{"formula": "Zn3CdSe4O12", "sg": "P-1", "xc": "PBE+D3", "remark": "doubtful: it includes the strain energy of another functional's geometry", "formation energy [eV/atom]": -1.08}